Calculated properties

single iron adatom supported on monolayer ZrS2 in the 1T phase | HSE06+D3(BJ)//r2SCAN+rVV10 (remark: the same calculation in r2SCAN+rVV10 missed its lab check on metal adatoms) | adatom binding energy relative to the free atom (negative = bound): -3.010 eV
Ag/Cu(110) (single adatom, 3% biaxial tensile strain) | DFT (PBEsol) (remark: the same calculation in r2SCAN+rVV10 missed its lab check on metal adatoms) | adatom binding energy relative to the free atom (negative = bound): -3.099 eV
a single Na adatom on monolayer MoTe2 | r2SCAN+rVV10 (remark: this method missed its lab check on metal adatoms) | adatom binding energy relative to the free atom (negative = bound): -1.108 eV
single In adatom on bare α-quartz SiO2(0001), closed by siloxane bridges | HSE06+D3(BJ)//r2SCAN+rVV10 (remark: the same calculation in r2SCAN+rVV10 missed its lab check on metal adatoms) | adatom binding energy relative to the free atom (negative = bound): -0.442 eV
single antimony adatom supported on monolayer PtS2 in the 1T phase | HSE06+D3(BJ)//r2SCAN+rVV10 (remark: not checked against measurements; functionals disagree on its spin) | adatom binding energy relative to the free atom (negative = bound): -0.752 eV
single silver atom on the (100) face of molybdenum | DFT (PBEsol) (remark: the same calculation in r2SCAN+rVV10 missed its lab check on metal adatoms) | adatom binding energy relative to the free atom (negative = bound): -3.277 eV
single Pt atom adsorbed on Ni(111) at a biaxial strain of −1.5% | RPBE (remark: the same calculation in r2SCAN+rVV10 missed its lab check on metal adatoms) | adatom binding energy relative to the free atom (negative = bound): -4.083 eV
Ga_1 on clean MgO(100) | DFT (PBEsol) (remark: the same calculation in r2SCAN+rVV10 missed its lab check on metal adatoms) | adatom binding energy relative to the free atom (negative = bound): -0.980 eV
lone O adatom on bare wurtzite ZnO(10-10) | r2SCAN+rVV10 (remark: not checked against measurements) | adatom binding energy relative to the free atom (negative = bound): -1.791 eV
single zinc atom on the (0001) face of magnesium | RPBE (remark: the same calculation in r2SCAN+rVV10 missed its lab check on metal adatoms) | adatom binding energy relative to the free atom (negative = bound): -0.192 eV
single magnesium atom on the (111) face of palladium | DFT (PBEsol) (remark: the same calculation in r2SCAN+rVV10 missed its lab check on metal adatoms) | adatom binding energy relative to the free atom (negative = bound): -3.016 eV
individual tungsten adatom on a two-monolayer pseudomorphic palladium film on Ru(0001) | RPBE (remark: the same calculation in r2SCAN+rVV10 missed its lab check on metal adatoms; the added element's arrangement is assumed) | adatom binding energy relative to the free atom (negative = bound): -4.280 eV
a single Ir adatom on Nb(100) | r2SCAN+rVV10 (remark: this method missed its lab check on metal adatoms) | adatom binding energy relative to the free atom (negative = bound): -8.737 eV
single Ni atom adsorbed on TiN(111) with a complete O overlayer at the bulk-continuation N sites | RPBE (remark: the same calculation in r2SCAN+rVV10 missed its lab check on metal adatoms; an idealized termination) | adatom binding energy relative to the free atom (negative = bound): -1.913 eV
Re/β-Mo2N(001) (single adatom, clean surface) | rev-vdW-DF2 (remark: the same calculation in r2SCAN+rVV10 missed its lab check on metal adatoms; the adatom is metastable, as it's lower once it enters or rearranges the surface; functionals disagree on its spin) | adatom binding energy relative to the free atom (negative = bound): -5.447 eV
a single Pt adatom on diamond(111), with one H on each top C atom | HSE06+D3(BJ)//r2SCAN+rVV10 (remark: the same calculation in r2SCAN+rVV10 missed its lab check on metal adatoms; it has partly or wholly broken a bond of the surface) | adatom binding energy relative to the free atom (negative = bound): -2.320 eV
a single Ta adatom on Rh(100) | DFT (PBEsol) (remark: the same calculation in r2SCAN+rVV10 missed its lab check on metal adatoms; the adatom is metastable, as it's lower once it enters or rearranges the surface) | adatom binding energy relative to the free atom (negative = bound): -9.425 eV
single titanium atom on the (100) face of aluminum | DFT (PBEsol) (remark: the same calculation in r2SCAN+rVV10 missed its lab check on metal adatoms; functionals disagree on its spin) | adatom binding energy relative to the free atom (negative = bound): -4.397 eV
single tin adatom supported on monolayer PtSe2 in the 1T phase | r2SCAN+rVV10 (remark: this method missed its lab check on metal adatoms; may depend on the cell and k-mesh) | adatom binding energy relative to the free atom (negative = bound): -1.658 eV
a single Cr adatom on bare CoSi2(111), ending in a Si-Co-Si trilayer | r2SCAN+rVV10 (remark: this method missed its lab check on metal adatoms; functionals disagree on its spin) | adatom binding energy relative to the free atom (negative = bound): -4.149 eV
a single Nb adatom on W(211) | DFT (PBEsol) (remark: the same calculation in r2SCAN+rVV10 missed its lab check on metal adatoms) | adatom binding energy relative to the free atom (negative = bound): -7.772 eV
Si_1 on clean ZrN(100) | RPBE (remark: not checked against measurements; the program warned about an electronic state) | adatom binding energy relative to the free atom (negative = bound): -4.257 eV
Rh₁/h-BN monolayer (single adatom) | r2SCAN+rVV10 (remark: this method missed its lab check on metal adatoms) | adatom binding energy relative to the free atom (negative = bound): -1.000 eV
Mo/ML-WSe2 (single adatom) at 1.5% biaxial tension | HSE06+D3(BJ)//r2SCAN+rVV10 (remark: the same calculation in r2SCAN+rVV10 missed its lab check on metal adatoms) | adatom binding energy relative to the free atom (negative = bound): -1.026 eV
single Ge atom adsorbed on Si(111) with a monolayer of F (one atop each top-layer Si atom) | DFT (PBEsol) (remark: not checked against measurements; the adatom is metastable, as it's lower once it enters or rearranges the surface; an idealized termination) | adatom binding energy relative to the free atom (negative = bound): -1.212 eV
a single Nb adatom on bare NiSi(010), in the setting Pnma, whose b is the shortest axis | RPBE (remark: the same calculation in r2SCAN+rVV10 missed its lab check on metal adatoms; the thin slab distorts; the surface is metastable, as it has a lower form) | adatom binding energy relative to the free atom (negative = bound): -6.165 eV
single Ta atom adsorbed on Ir(111) at a biaxial strain of −3% | RPBE (remark: the same calculation in r2SCAN+rVV10 missed its lab check on metal adatoms) | adatom binding energy relative to the free atom (negative = bound): -7.062 eV
a single Co adatom on Ti(0001) under 3% of biaxial compression | RPBE (remark: the same calculation in r2SCAN+rVV10 missed its lab check on metal adatoms; probably depends on the cell's size; functionals disagree on its spin; the clean slab's structure differs between functionals) | adatom binding energy relative to the free atom (negative = bound): -4.376 eV
single hydrogen atom on the (110) face of vanadium | RPBE (remark: not checked against measurements; the slab's magnetism may be an artefact) | adatom binding energy relative to the free atom (negative = bound): -3.187 eV
N_1 on clean RuO2(110) | rev-vdW-DF2 (remark: not checked against measurements; the adatom is metastable, as it's lower once it enters or rearranges the surface) | adatom binding energy relative to the free atom (negative = bound): -4.008 eV
single titanium atom on the (100) face of gold | RPBE (remark: the same calculation in r2SCAN+rVV10 missed its lab check on metal adatoms; the adatom is metastable, as it's lower once it enters or rearranges the surface; functionals disagree on its spin) | adatom binding energy relative to the free atom (negative = bound): -4.116 eV
a single F adatom on bare WC(0001), ending in W | rev-vdW-DF2 (remark: not checked against measurements) | adatom binding energy relative to the free atom (negative = bound): -5.247 eV